DFT results

Calculations on the third transition state in the aqueous cleavage of the Si-N bond of Si(NH2)3-N(CH3)2 (a cluster model of SiCN) by F⁻ (3 further explicit waters, etchant at 1 mol/L, associative path; at this point: Si-N breaks) with ωB97M-V/SMD//B3LYP-D4 yield a bond order (Wiberg) of the Si–N linkage to the departing fragment of 0.07, a central Si atomic charge (IAO) of 1.82 e and an IAO partial charge of the leaving nitrogen atom of -0.52 e.
With LAK ΔSCF on r²SCAN geometries, we obtain for an In atom (neighbours O at 2.12, 2.13, 2.19, 2.31 and 2.59 Å; H at 1.82 Å; nearest metal In at 3.19 Å; 1.82 Å from the defect) at an O vacancy holding two H (charge 0; as two H on metals; the missing O was bonded to 4 In; nearest metals In at 2.1 Å, In at 2.2 Å, In at 2.7 Å, In at 3.0 Å and In at 3.5 Å) in amorphous ternary oxide containing indium and zinc in a mole ratio of 2 to 1 (remark: not checked against measurements; a learned potential made the glass; the structure isn't a minimum in HSE06) an In 3d chemical shift in binding energy, referenced to the average of all In sites in the defect-free film of 0.15 eV.
Calculations on NH₃(ads) on NH-precovered Ir(111) with a NH areal density of 5.8 × 10^14 cm⁻² (slab cell with a surface area of 1.03 nm²) with optB88-vdW//rev-vdW-DF2 (remark: the same calculation in rev-vdW-DF2 missed its lab check on clean surfaces) yield an adsorption energy E_ads (negative = bound) of -0.62 eV and a ΔE_ads relative to the clean surface (positive = weaker adsorption) of 0.66 eV.
Calculations on the interstitially B-doped Σ9 (114)[11̄0] symmetric tilt GB of bcc Mo (36-site bicrystal, 4.5 Å wide at its narrowest, GBs every 14 Å, one B atom per 0.21 nm² of GB, strained along the GB normal at 0 K with lateral lattice constants fixed, ε = 0 at the pristine bicrystal length, positive = tensile) with DFT (PBEsol) yield a normal stress under 18% tensile strain of 38.7 GPa, a normal stress under 21% tensile strain of 40.7 GPa, a normal stress under 24% tensile strain of 41.8 GPa and a normal stress under 24.75% tensile strain of 41.9 GPa.
With CCSD(T)//ωB97X-D3(BJ), we obtain for the fragmentation of an isolated CHF₂OCH₃ molecule into CHF₂⁻ and OCH₃ upon electron attachment (parent molecule: difluoromethyl methyl ether) (remark: not checked against measurements) a thermodynamic threshold (T = 0 K) of 3.64 eV.
With transition-state theory on HSE06-D3(BJ)//r²SCAN+rVV10, we obtain for the reaction O-MoOCl3* + H2O → O-MoCl3(OH)2* (addition across a double bond; following O-H* + MoOCl4 → O-MoOCl3* + HCl; the grafted Mo is bonded to one O of the surface) on α-cristobalite SiO₂(101) terminated by 4.9 non-geminal single silanol groups per nm² (in-plane supercell area 1.63 nm²) (remark: not checked against measurements; a higher saddle may lie on the way) a log10[k(300 °C)/s⁻¹], starting from the adsorbed state of -3.1 and a log10[k(400 °C)/s⁻¹], starting from the adsorbed state of -0.8.
Calculations on the aqueous cleavage of the Si-O bond of Si(OH)-O at a corner of the cube Si8O12, whose other corners bear H (a cluster model of SiO2) by water (associative reaction in pure water with 3 more waters included explicitly) with ωB97M-V/C-PCM//B3LYP-D4 (remark: this method missed its lab check) yield a Gibbs energy change ΔG for forming the prereaction complex from the separated reactants at 25 °C of 15.2 kJ mol⁻¹, a Gibbs free energy of the first transition state (Si-O bond formation) relative to the separated reactants at 25 °C of 62.3 kJ mol⁻¹, a free energy ΔG of the reaction intermediate referenced to infinitely separated reactants (adduct, 25 °C) of 61.4 kJ mol⁻¹, a Gibbs free energy of TS2 (Si–O bond cleavage with 4 H transfers) relative to the separated reactants at 25 °C of 103.4 kJ mol⁻¹ and a Gibbs free energy change from the separated reactants to the product complex at 25 °C of 21.0 kJ mol⁻¹.
Calculations on the gas-phase reaction MoO → Mo + O with ωB97M-V//PBE0-D3(BJ) (remark: not checked against measurements) yield a bond dissociation energy at 298 K (as an enthalpy) of 499.1 kJ mol⁻¹, a reaction free energy at 298 K and 1 bar of 469 kJ mol⁻¹, a reaction free energy at 500 K and 1 bar of 449 kJ mol⁻¹ and a reaction free energy at 700 K and 1 bar of 428 kJ mol⁻¹.
With r²SCAN-D4//ωB97X-D3(BJ), we obtain for electron ionization of gaseous Co(CO)(NO) with neutral loss of Co(CO) to leave NO⁺ and 2 free electrons (remark: not checked against measurements) a thermodynamic threshold (T = 0 K) of 12.19 eV.
Calculations on the recoil ejection of F from the surface of Si0.5Ge0.5(100)-(2×1), with one H on each dimer atom, then modified (added HF: 4.9 per nm²) (kick along the outward normal to the F atom, which has 1 F-Si bond to the surface and is outermost, 1.22 nm² cell at 0 K) with PBEsol on r²SCAN geometries (remark: not checked against measurements) yield a neutral F removal energy at frozen geometry of 7.05 eV.
With a collision-limit estimate on PBE0-D3(BJ), we obtain for the gas-phase reaction Ba(iPr-fmd)2 → Ba(iPr-fmd) + iPr-fmd (iPr-fmd: N,N'-diisopropylformamidinato) (remark: not checked against measurements) a log10 of the upper limit to the high-pressure-limit rate constant (s⁻¹) at 200 °C of -22.3, a log10 of the upper limit to the high-pressure-limit rate constant (s⁻¹) at 300 °C of -14.7 and a log10 of the upper limit to the high-pressure-limit rate constant (s⁻¹) at 400 °C of -9.4.
Calculations on AsCV₃ in Cmcm, No. 63 (structure optimized with r2SCAN, axes chosen so that b > c > a) with HSE06 + Boltzmann transport with a constant mean free path (remark: the same calculation in r2SCAN missed its lab check) yield a 1/(e·abs(mean R_H)) at 295 K of 3.54 ×10²² cm⁻³ and a Hall mobility at 295 K divided by the mean free path in nm of 1.35 cm²/(V s).
With rev-vdW-DF2//r²SCAN+rVV10, we obtain for dimethylaluminum chloride, Me2AlCl, on Ge(111) with a single Cl atop each top-layer Ge (intact molecule, surface coverage 0.80 nm^-2) (remark: not checked against measurements; counts from the monomer, though the vapour can be largely dimers) an adsorption energy (negative if bound) of -0.34 eV.
With transition-state theory on r²SCAN+rVV10, we obtain for the reaction HfCpCl3 → C5H4Cl3Hf* + H* (by C-H scission; HfCpCl3 = trichloro(cyclopentadienyl)hafnium) at a full inhibitor layer of acetic acid (bound by AcOH → C2H3O2* + ½ H2; 7.4 per nm²) on clean W(110) surface (1.48 nm² slab cell, gas phase at 10 Pa) (remark: not checked against measurements; from a constrained structure, not a true saddle; the final products' energy is unknown; the inhibitors move aside, over an unknown barrier; with estimated vibrations) a log10 of the site-normalised net rate (s⁻¹) at 150 °C, parallel reactions not considered of -58.5, a log10 of the site-normalised net rate (s⁻¹) at 250 °C, parallel reactions not considered of -47.7 and a log10 of the site-normalised net rate (s⁻¹) at 350 °C, parallel reactions not considered of -40.3.
Calculations on gaseous Sb(SiH3)2⁻ (anion of: bis(silyl)antimony) with ωB97M-V//ωB97X-D3(BJ) yield a lowest-energy spin multiplicity of 1.
Calculations on the gas-phase dissociative ionization e⁻ + GeMeEt → GeEt + CH3⁺ + 2 e⁻ with ωB97M-V//ωB97X-D3(BJ) (remark: not checked against measurements) yield a thermodynamic threshold (T = 0 K) of 12.47 eV.
With harmonic transition-state theory on optB88-vdW//rev-vdW-DF2, we obtain for splitting of chemisorbed C₂H₆ into adsorbed C₂H₅ and a hydrogen adatom on Al-terminated Al₃Ti(110) (remark: the same calculation in rev-vdW-DF2 missed its lab check on barriers) a decadic logarithm of the forward rate coefficient in s⁻¹ at 200 °C of -4.5, a decadic logarithm of the forward rate coefficient in s⁻¹ at 300 °C of -1.8, a decadic logarithm of the forward rate coefficient in s⁻¹ at 400 °C of 0.2, a log10 of the backward rate constant in site⁻¹ s⁻¹ at 300 °C and unit coverages of 3.4 and a log10 of the reaction probability per incident gas molecule at 300 °C of -13.5.
Calculations on initially bare m-ZrO₂(1̄11) after substitution of 6.8 O/nm² by 2 Br per O removed (1.33 nm² slab cell) with r²SCAN+rVV10 (remark: a rebuilt layer, which a real surface needn't reach; from a provisional projection) yield a mean ICOHP of the intact Zr–O back bonds before modification, for surface Zr bonded to 1 Br of the added atoms of -4.08 eV and a mean ICOHP of remaining zirconium–oxygen back bonds after the modification at surface Zr attached to 1 added Br of -4.30 eV.
Calculations on substitutional Li on the Al site neighboring substitutional Ti on the Al site in wurtzite aluminum nitride (ground-state configuration in each charge state) with r2SCAN meta-GGA (remark: not checked against measurements) yield a trap level E_t − E_v (2−/−) of 4.20 eV, a pressure dependence of the (-1/-2) level above E_V, d(E_T − E_V)/dP of 16 meV/GPa and a ∂(E_CBM − ε(-1/-2))/∂P of 26 meV/GPa.
Calculations on a Zn atom (bonded to 5 O; 1.96 Å from the defect) at an O vacancy (charge +2; the missing O was bonded to 2 In, 1 Ga and 1 Zn; nearest metals Zn at 2.0 Å, In at 2.4 Å, Ga at 2.6 Å, In at 2.8 Å and Zn at 3.2 Å) in InGaZnO₄ (amorphous, quench rate = 3 K/ps) with r2SCAN meta-GGA (remark: such values missed their lab check; a learned potential made the glass) yield a zinc-67 quadrupolar coupling C_Q of 24.7 MHz and an electric field gradient asymmetry parameter of 0.71.
With r²SCAN+rVV10, we obtain for a Si DB backed by three Si atoms near the Si(001)/Si₂N₂O interface (1.0 Å into the Si from interface 2, total charge 0, reaction: Si-H + H′2 → Si-H′ + HH′) (remark: one path at one site in one model; the same calculation in HSE06 missed its lab check) an initial state (IS) energy with the noninteracting neutral passivated defect and H₂ gas molecule as the reference of 0.69 eV, an energy of the activated complex (ref. charge-neutral passivated site alone and free H₂) of 2.54 eV and a relative energy of the final state (zero = neutral passivated site alone + H₂ gas) of 0.69 eV.
Calculations on an In atom (bonded to 6 O; 2.98 Å from the defect) at interstitial H (charge -1; as a hydroxyl; nearest metals Ga at 2.4 Å, Zn at 2.5 Å, Ga at 2.8 Å, Ga at 2.9 Å and In at 3.0 Å) in a-In–Ga–Zn–O with cation ratio In:Ga:Zn = 4:2:3 with HSE06 on r²SCAN geometries (remark: such values missed their lab check, which had only other elements; a learned potential made the glass; it may ionize in a larger cell; metals trap two of the electrons, and in HSE06 such forms are almost never as stable as charge +1; includes a lasting rearrangement of the glass) yield an indium-115 quadrupolar coupling C_Q of -190 MHz.
With harmonic transition-state theory on r²SCAN+rVV10//rev-vdW-DF2, we obtain for Rh(CH₂CHCH₂)₃* + H* → Rh(CH₂CHCH₂)₂* + CH₃CHCH₂* on Si-terminated RhSi(011) (MnP-type, b < a < c) (remark: the same calculation in rev-vdW-DF2 missed its lab check on barriers; the saddle is only one stage's, and another may be higher; the barrier may be too low, as DFT didn't follow the whole path; DFT didn't follow the whole path) a log10 of the forward rate constant in s⁻¹ at 200 °C, per site at unit coverages of 1.2, a log10 of the forward rate constant in s⁻¹ at 300 °C, per site at unit coverages of 3.4, a log10 of the forward rate constant in s⁻¹ at 400 °C, per site at unit coverages of 4.9 and a log10 of the backward rate constant in site⁻¹ s⁻¹ at 300 °C and unit coverages of -15.7.
Calculations on the decomposition of chemisorbed or physisorbed C₂H₆ to surface-bound C₂H₅ and H on Al/Ir-terminated IrAl(110) with rev-vdW-DF2 (remark: not checked against measurements) yield an energy of reaction with all species adsorbed separately of -0.08 eV.
Calculations on hafnium tin carbide MAX phase (relaxed using the r2SCAN functional) with r²SCAN + Boltzmann transport with a constant mean free path (remark: this method missed its lab check) yield a 1/(e·abs(mean R_H)) at 295 K of 4.68 ×10²² cm⁻³ and a Hall mobility at 295 K divided by the mean free path in nm of 0.960 cm²/(V s).
Calculations on substitutional Hf on the Be site in wurtzite beryllia (q = +2, defect density 1×10²⁰ cm⁻³, without phonon-carrier scattering, orientational average) with HSE06 (partly with r²SCAN force constants) + T-matrix and Boltzmann transport (remark: the same calculation in r2SCAN missed its lab check on dopants that give free carriers; the defect's scattering is probably a little low; rough, as a distortion around the defect is nearly unstable) yield a 200 K lattice thermal conductivity of 132 W/(m K), a 400 K lattice thermal conductivity of 113 W/(m K) and a 600 K lattice thermal conductivity of 87.7 W/(m K).
With HSE06 on r²SCAN+rVV10 geometries, we obtain for polar orthorhombic (Pca21) ZrO2 with Si on 6.25% of the cation sites (stress-free, one quasi-random Zr30Si2O64 cell, lowest unconstrained path found for polarization reversal in 32 formula units) (remark: not checked against measurements; the path passes a structure below both polar states) a ferroelectric switching energy barrier of 4.5 meV per formula unit.
With r²SCAN on r²SCAN+rVV10 geometries, we obtain for a C atom (bonded to H, 2 C and Ru, and to Hf of the surface) of intact adsorbed RuCp2 on hydroxylated monoclinic HfO2(-111), with 2.3 terminal OH and 2.3 bridging OH per nm² (coverage 0.76 per nm²) a C Bader charge (ground state) of -0.28 e, a final-state partial charge on C from Bader analysis, including the charge of the core hole of -1.28 e and an increase in the adsorbate's Bader electron population with the core hole (an overestimate of the charge transfer) of 0.09.
Calculations on Co diffusion via vacancies in titanium disilicide in Fddd, No. 70 (Ti-site substitutional–vacancy pair, vacancy also on the Ti site, a shortest and c longest axis) with RPBE on r²SCAN geometries (remark: not checked against measurements; a structure wasn't relaxed in its final electronic state; an upper bound; activation energies built on it missed their lab check) yield a migration energy along [011] of 3.92 eV, an upper bound on the migration barrier for three-dimensional diffusion of 3.93 eV and an energy of the highest solute–vacancy exchange transition state above the lowest-energy solute–vacancy pair of 2.37 eV.
With r2SCAN meta-GGA, we obtain for La on Al's site in a stack of amorphous Al2O3 between TiN(001) electrodes with 5.2 more O per nm² (3.6 Å from the electrode's outer plane at interface 1, in the amorphous Al2O3, at a site bonded to 1 N + 5 O, 8.6×10¹³ per cm²) (remark: one site in one model; the defect moves or rebonds away from this site; includes a wider rearrangement of the stack; not checked against measurements) a formation energy at the electrode's Fermi level (against double hcp La and fcc Al) of -2.37 eV.
With r2SCAN meta-GGA, we obtain for substitutional Ni on the Ca site in cubic calcium fluoride (remark: this charge state isn't settled) a shortest Ni–F bond length, q = +2 of 1.80 Å, a Ni off-site displacement, q = +2 of 0.00 Å, a shortest Ni–F bond length, q = +1 of 2.12 Å, a Ni off-site displacement, q = +1 of 0.00 Å, a shortest Ni–F bond length, q = 0 of 2.10 Å and a Ni off-site displacement, q = 0 of 0.00 Å.
Calculations on the gas-phase dissociative ionization e⁻ + GeCl3(OEt) → GeCl3⁺ + OEt + 2 e⁻ with ωB97M-V//ωB97X-D3(BJ) (remark: not checked against measurements; a structure keeps a stray imaginary mode) yield a thermodynamic threshold (T = 0 K) of 12.07 eV.